DFT results

GGA-PBEsol run on Mg3Cd2Zn3O8 (Pm), neutral Cd vacancy (site 2 of 2), 32-atom cell finished: total magnetic moment per cell = 2 μ_B, largest local spin magnetic moment μ_spin = 0.435 μ_B
r²SCAN run on InB4N4P (R3m), neutral B vacancy (site 1 of 4), 40-atom cell finished: N(E) within ~0.4 eV of E_F = 0.140 states/eV per atom
HSE run on tetragonal AgMg2BaSi (I4mm), neutral Si_Ag defect, 25-atom supercell, referenced to the pure elements (remark: doubtful: it includes the strain energy of another functional's geometry) finished: energy of formation = -0.43 eV
GGA-PBEsol run on orthorhombic Mg5S3Te2 (Immm) (remark: doubtful: the gap is so narrow that the bands may be inverted) finished: CBM effective mass = 0.27 m_0